DFT results

We ran ωB97M-V//ωB97X-D3(BJ) on gaseous ReBr3 (name: rhenium tribromide) and found that its Re 5d weight in the hole orbital created by vertical ionization is 49 %, its Br 4p weight in the hole orbital created by vertical ionization is 46 % and its root-mean-square radius of the orbital emptied on vertical ionisation is 2.0 Å.
When gaseous ReO2Cl (name: chlorodioxorhenium) is calculated with ωB97M-V//ωB97X-D3(BJ), the Re 5d weight in the hole orbital created by vertical ionization is 65 %, the Re 6s weight in the hole orbital created by vertical ionization is 25 %, the O 2p weight in the hole orbital created by vertical ionization is 9 % and the root-mean-square radius of the orbital emptied on vertical ionisation is 1.3 Å.
We ran ωB97M-V//ωB97X-D3(BJ) on gaseous ReF4 (name: rhenium tetrafluoride) and found that its Re 5d weight in the hole orbital created by vertical ionization is 68 %, its F 2p weight in the hole orbital created by vertical ionization is 30 % and its root-mean-square radius of the orbital emptied on vertical ionisation is 1.3 Å.